DFT-r2SCAN run on trigonal WTl2O4 [P-3m1, #164] finished: tungsten electric field gradient (Vzz) = -4.24 ×10²¹ V/m², EFG asymmetry parameter η at the W site = 0.00
r2SCAN + spin-orbit coupling run on trigonal RuCoBaO6 [P312, #149] finished: Co orbital magnetic moment (spin quantization axis along c) = 0.042 Bohr magnetons, Ru orbital magnetic moment (spin quantization axis along c) = -0.026 Bohr magnetons, Co orbital moment for magnetization along [1 −1 0] = 0.019 Bohr magnetons, Ru orbital moment for magnetization along [1 −1 0] = -0.031 Bohr magnetons
r2SCAN+rVV10 run on orthorhombic ordered Rb2AuAs0.5P0.5 [Amm2, #38] finished: theoretical minimum direct band gap with spin-orbit coupling = 1.06 eV
DFT-r2SCAN run on hexagonal close-packed La finished: elastic tensor component C11 = 33.8 GPa, elastic tensor component C12 = 16.6 GPa, elastic tensor component C13 = 17.4 GPa, elastic tensor component C33 = 46.2 GPa, elastic tensor component C44 = 4.2 GPa
DFT-HSE06 run on monoclinic V4O9 [C2/m, #12] finished: largest absolute integrated magnetization in any V atomic sphere = 0.70 Bohr magnetons, largest absolute integrated magnetization in any O atomic sphere = 0.12 Bohr magnetons
DFT-r2SCAN run on cubic Co4Ca3Si4 [I-43m, #217] finished: plasma energy ħω_p = 2.25 eV, rms electron group velocity at EF = 2.18 ×10⁵ m/s, product of resistivity and mean free path = 23.2 ×10⁻¹⁶ Ω m²
DFT-r2SCAN run on Cu3InSe4 [I-42m] finished: modulus of elasticity in shear = 16.5 GPa, modulus of elasticity in tension = 45.9 GPa, negative ratio of transverse to axial strain = 0.39, density ρ = 5.80 g/cc, bulk modulus = 68.8 GPa, A^U = 1.6
DFT-r2SCAN run on tetragonal Fe2U3C5 [I4/mmm, #139] finished: n(U 6d) per atom summed over filled states = 2.6, band center ε_6d − EF of occupied U states = -3.77 eV, n(U 5f) per atom summed over filled states = 2.7, band center ε_5f − EF of occupied U states = -1.07 eV, n(Fe 3d) per atom summed over filled states = 6.6, band center ε_3d − EF of occupied Fe states = -2.87 eV
DFT-r2SCAN run on rhombohedral Pt4Y3Ge13 [R3c, #161] finished: n(Ge 4p) per atom summed over filled states = 2.7, band center ε_4p − EF of occupied Ge states = -4.07 eV
DFT-r2SCAN run on rhombohedral InAg2PtSc4 [R-3m, #166] finished: minimum Sc–Pt interatomic distance = 2.72 Å, minimum Sc–Ag interatomic distance = 2.85 Å, minimum Sc–In interatomic distance = 3.04 Å
DFT-r2SCAN run on hexagonal GaHf6P2 [P-62m, #189] finished: Fermi-level DOS including spin-orbit effects = 0.23 per eV per atom
DFT-r2SCAN run on NiAs-type RhTe finished: Rh 4d projected DOS at the Fermi level (states/eV per Rh atom) = 0.67, Te 5s projected DOS at the Fermi level (states/eV per Te atom) = 0.086, Te 5p projected DOS at the Fermi level (states/eV per Te atom) = 0.35
DFT-r2SCAN run on tetragonal Pd9TiZr2 [P4/mmm, #123] finished: N(EF) = 0.19 per eV per atom
DFT-r2SCAN run on tetragonal Ni2Ge [P4/nmm, #129] finished: energy width ΔE of the hyperbolic window = 0.00 eV, average interband dielectric loss factor ε″ over the 800–2500 nm band = 52
r2SCAN+rVV10 run on orthorhombic AgLaCaTe2Se [Cmcm, #63] finished: minimum Ag–Se interatomic distance = 2.71 Å, minimum Ag–Te interatomic distance = 2.78 Å, minimum Ca–Se interatomic distance = 3.03 Å, minimum La–Se interatomic distance = 3.08 Å
DFT-r2SCAN run on marcasite-type RuSb2 [Pnnm, #58] finished: n(Ru 4d) per atom summed over filled states = 7.6, ruthenium 4d band centre (filled states only, valence band top at zero) = -2.23 eV, n(Sb 5s) per atom summed over filled states = 1.6, antimony 5s band centre (filled states only, valence band top at zero) = -9.33 eV, n(Sb 5p) per atom summed over filled states = 3.2, antimony 5p band centre (filled states only, valence band top at zero) = -3.15 eV